rhombohedral thallium arsenic selenide [R3m, rhombohedral], Va_{As}×, 28-atom supercell, elemental reference states; DFT (r2SCAN); ΔEf: 1.84 eV
trigonal Nb6CN2 [P-3m1, trigonal], Va_{C}×, 36-atom supercell, elemental reference states; DFT (r2SCAN) (remark: doubtful: it includes the strain energy of another functional's geometry); ΔEf: 2.80 eV
In2AlSb3 [P3m1], neutral In-on-Al antisite, 24-atom cell, from the pure elements; DFT (LDA); ΔEf: 0.07 eV
rhombohedral Si2CGe [R3m, rhombohedral], Va_{C}×, 28-atom supercell, elemental reference states; DFT (r2SCAN); ΔEf: -0.59 eV
stishovite (silicon dioxide) [P42/mnm, tetragonal], F_{i}×, O-rich environment, 24 atoms per supercell; DFT (PBE); ΔEf: 5.43 eV
M'-yttrium tantalate [P2/c, monoclinic], Va_{O}× (4-fold site), 24-atom supercell, elemental reference states; DFT (PBEsol); ΔEf: 6.06 eV
rhombohedral Y2AlN3 [R3, rhombohedral], Va_{N}× (next to 1 Al and 3 Y), 24-atom supercell, elemental reference states; MACE-MPA-0 (machine-learned potential) (remark: doubtful: it relaxed to a cell whose proportions differ from the given one's by over 8%); ΔEf: 3.43 eV
orthorhombic TiTaAl6 [Cmmm, orthorhombic], Va_{Ta}×, 32-atom supercell, elemental reference states; DFT (LDA); ΔEf: 2.22 eV
L12 ScAl3 [Pm-3m], neutral Sc vacancy, 32-atom cell, Sc-rich; DFT (r2SCAN); ΔEf: 2.61 eV
orthorhombic ordered Zr0.5Ti0.5O2 [Pnc2, orthorhombic], Ti_{Zr}×, 24-atom supercell, elemental reference states; PET-OMat-S (machine-learned potential); ΔEf: 1.43 eV
face-centered cubic iridium, O_{i}×, 27-atom supercell, elemental reference states; SevenNet-l3i5 (machine-learned potential); ΔEf: 2.76 eV
tetragonal Sr-122 [I4/mmm, tetragonal], As_{Fe}×, 25-atom supercell, elemental reference states; SevenNet-0 (machine-learned potential); ΔEf: 1.37 eV